DFT results

Formula & Space group & System & Functional & Result \\
\hline
rhombohedral Ru$_3$Sn$_2$S$_2$ & #166 & neutral tin antisite on the ruthenium site (SnRu), 28 atoms/cell & r2SCAN meta-GGA & DOS within ~0.4 eV of E$_F$ 0.577 states/eV per atom \\
tetragonal Zr$_3$Fe & #123 & - & DFT (PBEsol) & DOS within ~0.4 eV of E$_F$ 1.122 states/eV per atom; spin polarization P close to the Fermi level 0.81 %; maximum spin magnetic moment on a single atom 0.724 μ_B \\